DFT results

- hexagonal Nb<sub>2</sub>CrN<sub>3</sub> (space group P-6m2): PBE calculated band gap 0.00 eV